First-principles data

tetragonal CaPr₂Te₄ in I4̄2d by r2SCAN+rVV10 -> compression modulus 50 GPa
orthorhombic Eu₂PdGe in Amm2 by r2SCAN+rVV10 -> compression modulus 50 GPa